Calculated properties

Q: What does PBEsol give for the (11-20) surface of AgBiS2 [R-3m] (6.0 Å film)?
A: The work function Φ is 4.55 eV.

Q: What does PBE give for trigonal Al2CuNiPt [P3m1, #156] (remark: doubtful: it includes the strain energy of another functional's geometry)?
A: The formation energy per atom is -0.47 eV atom⁻¹.

Task: estimate the rev-vdW-DF2 result for Cd4Zn2S3Se3 [P3m1].
Answer: calculated widest DOS gap near the Fermi level EF 0.580 eV and calculated HOMO-LUMO energy gap ΔEHL 0.580 eV

Task: estimate the PBE result for FeSi-type RuSi (001) [P2_13, #198] (d_slab = 7.1 Å).
Answer: work function Φ 4.69 eV